When the (31-6) surface of Cu29Be3Ge4 in C2/m is calculated with learned potential, on a structure that it relaxed and DFT didn't, the E<sub>ads</sub>(Cl) from an ML potential on its own relaxed geometry without DFT relaxation is -1.42 eV, the E<sub>ads</sub> of OH (MLIP energy and geometry, no DFT relaxation) is -1.34 eV and the adsorption energy difference (Cl minus OH) from a machine-learning interatomic potential at its own optimized geometry without DFT reoptimization is -0.09 eV. When a (001)-oriented surface of orthorhombic PtRhGe<sub>2</sub> in Pmn2<sub>1</sub> is calculated with r²SCAN, the surface formation energy is 1.6 J/m².